DFT results

* TaNbN2 in C2: PET-OMat-S (machine-learned potential) bulk modulus K 332 GPa
* TaMo2ReS8 in Pmm2, Cl_S (next to 1 Mo and 2 Ta), 1 of 16 replaced: r2SCAN+D3(BJ) density of states N(E) averaged over approximately EF ± 0.4 eV 0.312 states/eV per atom
* Hf2TaNbC4 in C2/m: r2SCAN meta-GGA density of states N(E) averaged over approximately EF ± 0.2 eV 0.288 states/eV per atom
* (110) zinc-blende aluminium antimonide surface, 4.4 Å thick film: HSE06@PBE computed band gap 2.0 eV; vs experiment: bulk AlSb (sphalerite, F-43m): band gap = 1.58 eV (300 K, indirect)